With MEAM (force field), we obtain for NiCo7Fe2 (P3m1, #156) (+1.5% biaxial strain in the (0001) plane) an energy relative to the unstrained cell of 5.252 meV/atom and a mean in-plane stress, positive in tension of 4.872 GPa.